## orthorhombic NiLi₂O₂
r2SCAN+rVV10 results
bulk modulus K: 112 GPa

## Ba₂Sb (#139)
r2SCAN+rVV10 results
bulk modulus K: 27 GPa

## Au₃Ho (#139), without spin polarization
r²SCAN results
bulk modulus K: 118 GPa

## HgAgTlTeSe (#62)
r2SCAN+rVV10 results
bulk modulus K: 30 GPa